Relaxed structures from a DFT study of a Si vacancy near the interface of Al2O3 on 4H-SiC(0001)

They can include metastable forms and reference structures, such as a clean host or a free molecule. Learned potentials proposed many of the starting structures, and made any amorphous part.

A periodic cell (Al100C150H8O162Si149, net moment 2 μB), relaxed in HSE06:
569
Lattice="10.6706 11.0892 0 -11.5242 11.0892 0 0.2194 0.2714 24.2736" pbc="T T T"
C -3.349 11.879 0.131
C 7.746 11.882 0.132
C -0.774 3.081 0.227
C -3.787 3.744 0.218
C -4.617 6.653 0.229
C 0.439 8.208 0.219
C -5.517 9.622 0.186
C 5.583 9.626 0.202
C -1.199 14.164 0.233
C -4.212 14.831 0.223
C -7.243 15.525 0.186
C 3.852 15.523 0.188
C -5.042 17.741 0.235
C 0.001 19.29 0.214
C 0.051 0.085 0.291
C -7.675 7.513 0.283
C 3.432 7.523 0.31
C -2.421 8.909 0.259
C -8.515 10.475 0.273
C 2.591 10.478 0.301
C -0.369 11.173 0.302
C -6.353 12.602 0.324
C 4.747 12.603 0.339
C -2.852 19.995 0.26
C 2.212 2.333 0.373
C 1.292 5.237 0.373
C -1.638 5.979 0.432
C 1.791 13.418 0.395
C 0.86 16.319 0.374
C -2.068 17.06 0.437
Si -2.493 2.519 0.797
Si -6.363 6.189 0.774
Si 4.738 6.189 0.784
Si -4.206 8.398 0.797
Si 6.89 8.396 0.807
Si -5.042 11.348 0.811
Si 6.058 11.351 0.824
Si -2.919 13.604 0.801
Si 0.456 1.836 0.883
Si -3.368 5.448 0.906
Si 1.705 7.018 0.886
Si -7.182 9.206 0.908
Si 3.925 9.217 0.941
Si -10.228 9.893 0.886
Si 0.879 9.895 0.906
Si -2.096 10.675 0.865
Si 8.996 10.675 0.863
Si 0.034 12.922 0.897
Si -5.919 14.354 0.853
Si 5.179 14.357 0.857
Si -3.796 16.534 0.917
Si 1.27 18.099 0.874
Si 2.634 4.052 1.005
Si -1.183 7.699 0.997
Si -8.038 12.156 0.987
Si 3.071 12.154 1.02
Si 2.207 15.14 1.014
Si -1.619 18.782 0.999
Si -0.389 4.741 1.057
Si -0.82 15.823 1.064
C -2.495 2.524 2.728
C -6.365 6.225 2.71
C 4.737 6.221 2.719
C -4.191 8.437 2.716
C 6.903 8.435 2.725
C -5.054 11.38 2.73
C 6.054 11.388 2.745
C -2.922 13.605 2.733
C 0.491 1.8 2.776
C -3.365 5.474 2.789
C 1.758 6.975 2.794
C -7.209 9.202 2.78
C 3.907 9.218 2.821
C -10.184 9.919 2.775
C 0.928 9.92 2.8
C -2.069 10.663 2.764
C 9.022 10.662 2.76
C -8.053 12.142 2.83
C 0.072 12.886 2.791
C -5.921 14.352 2.757
C 5.178 14.36 2.761
C -3.794 16.559 2.804
C 1.318 18.052 2.78
C 2.618 4.022 2.85
C -0.373 4.745 2.885
C -1.211 7.707 2.85
C 3.065 12.138 2.87
C 2.192 15.111 2.86
C -0.807 15.824 2.894
C -1.652 18.788 2.854
Si -1.228 1.3 3.391
Si -2.097 4.241 3.426
Si -5.079 5.001 3.389
Si 3.048 5.755 3.423
Si -2.934 7.206 3.409
Si -5.912 7.948 3.36
Si 5.189 7.943 3.377
Si -8.912 8.687 3.413
Si 2.209 8.696 3.447
Si -0.787 9.44 3.43
Si -3.777 10.159 3.381
Si 7.317 10.156 3.392
Si -6.754 10.906 3.416
Si -9.77 11.641 3.417
Si 1.341 11.643 3.44
Si -1.65 12.387 3.402
Si -4.631 13.111 3.369
Si 6.47 13.12 3.375
Si -7.612 13.873 3.436
Si -2.529 15.319 3.441
Si -5.507 16.078 3.396
Si 2.617 16.847 3.423
Si -3.376 18.295 3.431
Si -1.224 20.522 3.417
Si 0.91 3.507 3.459
Si 0.067 6.481 3.468
Si 4.384 10.917 3.48
Si 3.49 13.879 3.452
Si 0.485 14.596 3.471
Si -0.372 17.563 3.469
C -1.231 1.297 5.288
C 0.91 3.504 5.332
C -2.079 4.266 5.305
C -5.076 5.012 5.284
C 3.045 5.733 5.312
C 0.071 6.478 5.341
C -2.932 7.217 5.299
C 5.179 7.933 5.279
C -5.919 7.952 5.27
C -8.908 8.682 5.305
C -0.777 9.439 5.318
C 7.322 10.148 5.287
C -3.779 10.16 5.282
C -6.769 10.903 5.301
C -9.767 11.638 5.303
C 1.355 11.641 5.324
C -1.645 12.386 5.301
C -4.639 13.111 5.277
C 6.47 13.152 5.28
C -7.623 13.859 5.317
C 3.482 13.87 5.332
C 0.486 14.595 5.345
C -2.52 15.33 5.325
C -5.506 16.073 5.291
C 2.614 16.832 5.315
C -0.379 17.558 5.344
C -3.391 18.308 5.336
C -1.217 20.515 5.297
C 2.235 8.697 5.353
C 4.412 10.924 5.41
Si 0.475 1.777 5.929
Si -2.505 2.549 5.904
Si 2.618 4.002 5.937
Si -0.371 4.746 5.94
Si -3.366 5.496 5.917
Si -6.35 6.238 5.926
Si 4.749 6.214 5.928
Si -1.221 7.712 5.931
Si -4.216 8.442 5.918
Si -7.2 9.177 5.922
Si 9.023 10.646 5.901
Si -2.073 10.66 5.924
Si -5.061 11.387 5.914
Si -8.057 12.13 5.923
Si 0.064 12.867 5.946
Si -2.942 13.605 5.93
Si -5.912 14.348 5.92
Si 5.19 14.379 5.917
Si 2.194 15.101 5.947
Si -3.804 16.569 5.932
Si 1.329 18.052 5.949
Si -1.674 18.797 5.934
Si 0.482 20.999 5.928
Si 1.779 6.965 5.955
Si 6.838 8.455 5.965
Si 3.966 9.18 5.992
Si 0.937 9.916 5.952
Si 6.169 11.449 6.032
Si 3.068 12.137 5.95
Si -0.808 15.826 5.951
C 0.465 1.767 7.809
C 2.608 3.986 7.819
C -0.385 4.729 7.821
C -3.362 5.502 7.797
C 4.738 6.188 7.811
C 1.765 6.94 7.831
C -1.222 7.71 7.806
C -4.224 8.44 7.806
C -7.214 9.179 7.816
C 0.968 9.893 7.833
C 8.992 10.639 7.772
C -2.071 10.655 7.808
C -5.073 11.378 7.799
C -8.066 12.127 7.805
C 3.036 12.133 7.821
C 0.058 12.863 7.828
C -2.953 13.602 7.817
C 8.128 13.629 7.778
C -5.914 14.342 7.807
C 5.176 14.416 7.796
C 2.184 15.095 7.831
C -0.816 15.824 7.832
C -3.801 16.569 7.809
C 4.31 17.335 7.814
C 1.31 18.044 7.832
C -1.715 18.803 7.807
C 0.469 20.99 7.809
C 6.693 8.495 7.889
C 4.069 9.146 7.915
Si 7.634 11.867 8.235
Si -0.832 2.99 8.424
Si -1.657 5.989 8.436
Si -2.515 8.93 8.438
Si 8.493 8.944 8.437
Si -8.499 10.41 8.447
Si -0.346 11.123 8.441
Si -3.377 11.871 8.441
Si -6.35 12.616 8.422
Si 4.721 12.705 8.411
Si -9.346 13.352 8.441
Si -1.243 14.086 8.439
Si 6.88 14.885 8.437
Si -7.205 15.558 8.438
Si 3.888 15.611 8.441
Si -2.104 17.073 8.446
Si 0.012 19.271 8.449
Si -0.825 22.213 8.419
Si 1.327 5.21 8.455
Si -4.643 6.717 8.452
Si 3.475 7.412 8.467
Si 0.489 8.171 8.455
Si -5.504 9.66 8.458
Si 2.692 10.399 8.48
Si 1.765 13.365 8.461
Si -4.217 14.856 8.458
Si 0.891 16.314 8.465
Si -5.097 17.775 8.462
Si 3.022 18.55 8.454
C 5.478 9.203 8.587
C 5.538 9.528 10.112
C 7.614 11.832 10.18
C -0.863 2.962 10.301
C -1.648 5.994 10.305
C -4.638 6.698 10.338
C 3.429 7.389 10.347
C 0.48 8.149 10.346
C -2.529 8.93 10.314
C 8.543 8.921 10.3
C -0.368 11.107 10.321
C -3.41 11.86 10.336
C -6.357 12.626 10.292
C 4.728 12.641 10.27
C -1.258 14.067 10.316
C 6.883 14.886 10.348
C -7.208 15.549 10.331
C 3.895 15.576 10.333
C -2.081 17.083 10.316
C -5.079 17.751 10.333
C 3.016 18.53 10.35
C 0.035 19.249 10.34
C -0.828 22.194 10.294
C 1.311 5.177 10.354
C -5.521 9.646 10.364
C -8.506 10.418 10.35
C 2.613 10.413 10.375
C -9.348 13.351 10.351
C 1.766 13.363 10.368
C -4.206 14.871 10.373
C 0.891 16.29 10.371
Si 8.945 10.649 10.838
Si 5.918 11.288 10.803
Si 8.073 13.547 10.837
Si 0.444 1.744 10.883
Si 2.611 3.981 10.94
Si -0.428 4.703 10.919
Si 4.748 6.187 10.947
Si 6.844 8.388 10.945
Si 3.857 9.108 10.914
Si -2.101 10.647 10.903
Si 0.042 12.843 10.903
Si -2.972 13.58 10.897
Si -5.907 14.337 10.915
Si 5.192 14.346 10.901
Si 2.194 15.089 10.948
Si -0.85 15.808 10.941
Si 4.328 17.308 10.94
Si -1.69 18.811 10.948
Si 0.455 20.97 10.938
Si -3.314 5.534 11.023
Si 1.732 6.887 10.965
Si -1.246 7.714 10.954
Si -4.229 8.415 10.992
Si -7.235 9.163 10.951
Si 0.905 9.868 10.952
Si -5.128 11.373 10.977
Si -8.049 12.146 10.952
Si 3.061 12.148 10.965
Si -3.752 16.619 11.033
Si 1.31 18.01 10.963
H 0.464 1.696 12.359
H 4.72 6.157 12.436
O 5.676 11.168 12.416
H 0.061 12.796 12.377
H 4.298 17.284 12.431
O -0.509 4.666 12.504
O 6.864 8.292 12.548
O -2.023 10.724 12.537
O 9.015 10.763 12.473
O 7.95 13.448 12.499
O -0.972 15.738 12.522
O 2.774 4 12.621
O 1.812 6.838 12.628
O -1.357 7.89 12.608
O -4.19 8.274 12.59
O 3.732 9.165 12.57
O -7.359 9.259 12.603
O 0.877 9.662 12.595
O -5.356 11.43 12.607
O -7.897 12.245 12.628
O 3.232 12.234 12.642
O -3.083 13.519 12.561
O -5.91 14.269 12.588
O 5.199 14.271 12.573
O 2.361 15.104 12.628
O 1.392 17.972 12.625
O -1.812 19.004 12.599
O 0.441 20.787 12.583
O -3.079 5.696 12.655
O -3.558 16.817 12.655
Al 4.24 10.73 13.402
Al -6.867 10.833 13.472
Al -7.499 13.991 13.542
Al 3.615 13.995 13.543
Al -3.458 18.527 13.524
Al -2.984 7.431 13.552
Al -1.721 4.177 13.659
Al 2 8.451 13.66
Al -0.928 9.423 13.68
Al -1.959 12.113 13.748
Al 9.081 12.16 13.676
Al -4.619 13.436 13.743
Al -2.157 15.151 13.67
Al 1.575 19.589 13.656
Al -1.413 20.542 13.658
Al 6.494 13.529 13.769
Al 2.536 5.396 13.924
Al 2.125 16.505 13.93
O -0.822 2.64 14.108
O -1.189 13.679 14.142
O -0.616 11.101 14.404
O 10.409 11.13 14.37
O -3.332 3.817 14.566
O -2.396 8.902 14.612
O -8.393 10.136 14.588
O 2.717 10.098 14.561
O -3.568 12.104 14.599
O 7.481 12.133 14.557
O -6.392 13.032 14.63
O 4.761 13.097 14.634
O -3.783 14.849 14.579
O -2.876 20.01 14.588
O 3.922 4.376 14.722
O 2.864 7.057 14.718
O 3.51 15.487 14.721
O 2.436 18.172 14.717
O 0.471 8.752 14.771
Al -10.068 11.007 14.842
O 0.027 19.913 14.757
Al 1.094 11.02 14.862
O -9.563 12.723 14.861
O 1.603 12.735 14.886
Al 0.661 2.775 15.033
O 1.248 4.525 14.95
O 0.842 15.62 14.954
O -1.322 5.268 15.054
O -5.964 10.473 15.141
O 5.131 10.48 15.094
Al 0.288 13.867 15.061
O -1.754 16.278 15.055
O -3.479 6.828 15.234
O -3.89 17.905 15.223
Al -3.139 5.159 15.734
Al 6.669 11.184 15.749
Al -3.561 16.222 15.708
Al -4.422 11.179 15.778
Al 0.153 5.481 15.984
Al 3.814 9.616 16.039
Al -0.285 16.561 15.973
Al -7.3 9.618 16.057
Al -2.946 8.387 16.218
Al -6.787 12.454 16.24
Al 4.314 12.468 16.214
Al -3.386 19.473 16.203
Al -7.089 15.466 16.408
Al 4.011 15.477 16.409
Al 2.842 7.156 16.474
Al 2.393 18.252 16.474
O -0.172 2.391 16.627
O 0.98 6.883 16.631
Al 0.375 8.61 16.598
O -10.546 10.669 16.611
O 0.586 10.661 16.614
O -0.554 13.473 16.645
O 0.522 17.986 16.586
Al -0.071 19.715 16.583
O 5.802 15.458 16.75
O -6.59 8.009 16.826
O 4.529 8.011 16.808
O -8.812 8.882 16.834
O 2.308 8.877 16.828
O -5.304 15.453 16.751
O -3.734 10.013 16.894
O 7.347 10.017 16.875
O -5.128 12.468 16.891
O 5.968 12.464 16.885
O -7.643 11.119 17.023
O 3.465 11.122 16.991
O -7.486 13.849 17.127
O 3.621 13.856 17.126
O -1.832 19.556 17.137
O -1.392 8.455 17.154
O -2.21 5.075 17.319
O 3.254 5.528 17.258
O -2.644 16.152 17.315
O 2.812 16.62 17.255
Al 0.215 0.944 17.549
O 0.346 4.697 17.636
Al -0.184 12.019 17.562
O -0.079 15.794 17.634
O -3.813 7.449 17.71
Al -4.673 14.034 17.692
Al 6.41 14.028 17.696
O -4.237 18.537 17.701
Al -1.067 3.571 17.756
Al -9.198 10.437 17.847
Al 1.929 10.427 17.844
Al -1.482 14.653 17.754
O -2.99 13.71 18.087
O 8.092 13.725 18.095
Al -5.478 7.784 18.197
Al 5.627 7.786 18.191
Al 1.88 5.166 18.409
Al -2.458 6.488 18.363
O -9.698 12.179 18.371
O 1.425 12.165 18.382
Al 1.454 16.244 18.417
Al -2.892 17.564 18.354
O -1.434 11.222 18.543
O 9.637 11.234 18.533
O 0.585 9.066 18.628
Al -8.26 13.189 18.568
Al 2.851 13.188 18.57
O 0.143 20.155 18.624
Al -3.975 10.311 18.682
Al 7.126 10.319 18.667
O -5.555 9.482 18.887
O 5.551 9.48 18.887
Al -1.196 9.077 18.979
Al -1.636 20.155 18.969
O -0.474 2.624 19.242
O 2.37 3.547 19.198
O -0.891 13.708 19.244
O 1.947 14.629 19.199
O -8.404 9.981 19.334
O 2.726 9.958 19.321
O -1.279 7.246 19.425
Al -2.37 12.544 19.402
Al 8.715 12.553 19.402
O -5.359 14.549 19.36
O 5.728 14.553 19.361
O -1.714 18.329 19.413
O -5.742 6.461 19.513
O 5.359 6.465 19.511
O -4.15 11.9 19.549
O 6.937 11.903 19.547
O -6.932 12.274 19.482
O 4.172 12.271 19.482
O -2.906 9.307 19.614
O 8.187 9.31 19.609
O 1.701 6.428 19.68
Al -6.798 10.464 19.67
Al 4.318 10.464 19.68
O 1.268 17.512 19.681
O -2.966 5.521 19.768
Al 1.781 8.426 19.85
O -3.395 16.604 19.765
Al 1.345 19.512 19.84
Al -4.623 5.121 19.947
Al -5.051 16.207 19.947
Al 1.005 2.841 20.119
Al 0.585 13.922 20.127
Al -5.609 13.14 20.456
Al 5.487 13.143 20.459
O -7.734 8.119 20.623
O 3.351 8.109 20.662
Al -1.664 6.301 20.929
Al -2.097 17.384 20.922
O -0.893 9.7 20.965
O -1.324 20.788 20.966
Al -6.673 6.889 21.06
Al 4.433 6.886 21.057
O -10.011 12.461 21.052
O 1.097 12.456 21.062
O 0.686 4.183 21.202
O -1.903 12.24 21.209
O 9.183 12.243 21.204
O 0.26 15.264 21.206
Al 1.516 5.814 21.427
Al -2.581 9.192 21.415
Al 8.509 9.192 21.412
O -6.594 10.317 21.435
O 4.503 10.317 21.445
Al 1.081 16.899 21.43
O 1.366 9.134 21.531
Al -0.364 11.347 21.511
Al 10.722 11.351 21.5
O 0.936 20.188 21.526
O 3.432 5.468 21.611
O -7.1 13.643 21.613
O 3.994 13.641 21.618
O 2.999 16.557 21.612
O -0.061 6.859 21.731
O -2.815 7.405 21.719
O -0.501 17.935 21.73
O -3.247 18.491 21.711
O -4.648 5.149 21.784
O -4.317 13.429 21.793
O 6.779 13.433 21.792
O -5.076 16.236 21.785
O -5.373 7.873 21.857
O 5.724 7.871 21.864
O -1.845 4.706 22.02
Al -8.076 9.328 22.05
O -3.835 10.359 21.974
O 7.256 10.357 21.978
O -2.274 15.788 22.02
Al 3.024 9.333 22.073
Al -8.54 12.536 22.134
Al 2.562 12.529 22.153
Al -3.265 12.031 22.386
Al 7.826 12.03 22.388
Al -3.435 3.962 22.524
Al -0.004 8.54 22.537
Al -5.352 9.593 22.493
Al 5.74 9.589 22.509
Al -3.863 15.048 22.526
Al -0.442 19.619 22.532
Al -4.212 6.787 22.574
Al -7.574 15.154 22.628
Al 3.519 15.153 22.633
Al -4.637 17.874 22.578
Al -0.251 4.228 22.745
Al -0.682 15.309 22.748
O -8.337 10.966 23.047
O -7.565 8.062 23.146
O -1.735 9.149 23.135
O 2.777 10.968 23.075
O -2.172 20.23 23.135
O 2.616 2.82 23.192
O 1.232 5.279 23.232
O 3.551 8.088 23.179
O -11.144 11.432 23.151
O -0.027 11.429 23.162
O 2.199 13.898 23.214
O 0.802 16.356 23.234
H -6.157 12.868 23.504
H 4.932 12.863 23.519
H -1.366 6.301 23.618
H -1.799 17.377 23.623
